Formula & Space group & System & Functional & Result \\
\hline
Zn2ZrF8 & C2/m & (110) surface, 11.2 Å film & DFT-HSE06 & mean distance to the nearest neighbour 1.938 Å; distance between the film's outermost nuclei 10.67 Å; shortest distance between two atoms 1.814 Å \\
Lu2Cu2In & P4/mbm, tetragonal & (100) surface plane, d_slab = 3.6 Å & DFT-r2SCAN & mean distance to the nearest neighbour 2.673 Å; distance between the film's outermost nuclei 2.204 Å; shortest distance between two atoms 2.587 Å \\
ordered Cd0.6Hg0.4S0.4Te0.6 & Cm, monoclinic & (010) surface plane, d_slab = 8.8 Å & DFT-r2SCAN & mean distance to the nearest neighbour 2.626 Å; distance between the film's outermost nuclei 7.568 Å; shortest distance between two atoms 2.487 Å \\
Ba3Ge4 & Immm, orthorhombic & (100) surface plane, d_slab = 10.6 Å & DFT-r2SCAN & mean distance to the nearest neighbour 2.905 Å; distance between the film's outermost nuclei 9.135 Å; shortest distance between two atoms 2.441 Å \\
Hf5AlPb2 & I4/mcm, tetragonal & (101) surface plane, d_slab = 7.4 Å & DFT-r2SCAN & mean distance to the nearest neighbour 2.871 Å; distance between the film's outermost nuclei 6.325 Å; shortest distance between two atoms 2.759 Å \\
Ga4NP2Sb & P3m1, trigonal & (11-20) surface plane, d_slab = 7.6 Å & DFT-r2SCAN & mean distance to the nearest neighbour 2.198 Å; distance between the film's outermost nuclei 7.260 Å; shortest distance between two atoms 1.840 Å \\
Au4Ag5 & I4/mmm, tetragonal & (100) surface plane, d_slab = 8.6 Å & DFT-r2SCAN & mean distance to the nearest neighbour 2.831 Å; distance between the film's outermost nuclei 7.150 Å \\
Pd4Au5 & - & (100) slab, parent-cubic {110} orientation, thickness of about 8 Å, with replacement of the outermost gold by copper & DFT-PBEsol & mean distance to the nearest neighbour 2.658 Å; height between the outermost atoms 6.839 Å; distance from a replaced site to the nearest atom of the rest of the film 2.575 Å \\